Calculated properties

compound; system; theory; r(Ni–N_ring) [Å]; shortest Ni–OH2 bond length [Å]; maximum Ni–O distance to coordinated water [Å]
aqueous [Ni(C6H5N3)(H2O)5]²⁺ ion; "octahedral, triplet, ligand bound by 1 ring N, protonated at ring N; ligand, in any protonation state: benzotriazole"; B3LYP-D4/C-PCM with no outer waters; 2.052; 2.096; 2.103
aqueous [Ni(C5H5N)(H2O)5]²⁺ ion; "octahedral, triplet, ligand bound by 1 ring N; ligand, in any protonation state: pyridine"; B3LYP-D4/C-PCM with no outer waters; 2.059; 2.100; 2.110